Simulation summary

formula & symmetry & theory & ρ [g/cm3] & mean NN distance [Å] & lattice parameter a [Å] & cell parameter along the c axis [Å] & ⟨dNN⟩ (Ag site, 8-fold coordination) [Å] \\
\hline
TiTaWAg & P4mm & DFT-r2SCAN & 12.77 & 2.757 & 3.264 & 6.350 & 2.874 \\